Calculated properties

Neutral Ge_Si (site 1 of 4) in ordered Ge₀.₁₂₅Si₀.₈₇₅ (P4̄m2) (Ge-rich environment, 64 atoms per supercell) was studied in r2SCAN, where its formation energy equals 0.0 eV. a Hf₂Se₃(010) slab (C2/c) (11.1 Å slab) was studied in PBEsol, where its workfunction equals 4.1 eV. Neutral V_K in AgKRbP (P2₁/m) (32 atoms/cell) was studied in r2SCAN, where its average outward relaxation of the first-neighbor shell around the defect equals -0.053 angstrom and its largest displacement magnitude among host-lattice atoms equals 0.542 angstrom. The (110) surface of Fr2Ni3S4 (Fmmm) (7.6 Å film) was studied in r2SCAN, where its average nearest-neighbor distance ⟨d_NN⟩ equals 2.469 angstrom, its distance between the top and bottom atomic planes of the slab equals 6.467 angstrom and its min. internuclear distance equals 2.075 angstrom. Within optB88-vdW, a two-dimensional structure of ordered Hf₀.₂Zr₀.₈Se₂ (C2/m) (1-layer slab) is found to have an ionization energy of 5.9 eV. Within PBEsol, an In₂CdGeAs₄(100) slab (I4̄2m) (12.0 Å slab) is found to have a workfunction of 4.0 eV. Within HSE06, Sn₂CdMg₃O₈ (Pm) is found to have a V/N of 12 Å³ per atom. Mn₂Li₄Br₇Cl (P1) (near pair) was studied in r2SCAN, where its total spin moment m_s of the cell equals 20 μB, its maximum atom-resolved spin moment equals 4.608 μB and its defect pairing energy (negative when pairing is favourable) equals 0.004 eV. MgGeO₃ (Cm) was studied in MACE-MPA-0 (machine-learned potential), where its Hill-averaged shear modulus G_H equals 51.57 GPa, its Hill Young's modulus E_H equals 133.5 GPa, its maximum zone-centre vibrational frequency of the computational cell equals 765.2 1/cm, its Poisson's ratio ν_H in the Hill approximation equals 0.294, its speed of sound (longitudinal, polycrystalline) equals 6.434 km s⁻¹ and its shear sound speed (polycrystalline) equals 3.473 km s⁻¹. As measured, MgGeO3 (ilmenite structure, R-3) has a longitudinal speed of sound of 7.97 km/s (polycrystal) and a transverse speed of sound of 4.21 km/s (polycrystal). Within SG4, a GaCu₄Pt(101̄0) slab (P3̄m1) (3.6 Å slab) (remark: doubtful: it includes the strain energy of another functional's geometry) is found to have an E_surf of 1.7 J/m2. Sn₂AuAg₅ (Amm2) was studied in SG4 (remark: doubtful: it includes the strain energy of another functional's geometry), where its E_mix (ref. Au₃Sn and Ag₃Sn, both Cmcm) equals -11.89 meV/atom. a Sn₄Sr(110) slab (Cmcm) (4.6 Å slab) was studied in r2SCAN, where its average nearest-neighbor distance ⟨d_NN⟩ equals 3.113 angstrom, its distance between the top and bottom atomic planes of the slab equals 3.295 angstrom and its min. internuclear distance equals 2.899 angstrom.